Rb$_3$Ag$_4$Br$_9$ (No. 166) by r2SCAN+rVV10 => interband contribution to ε$_2$ at 3 eV 0.19, interband contribution to ε$_2$ at 5 eV 1.9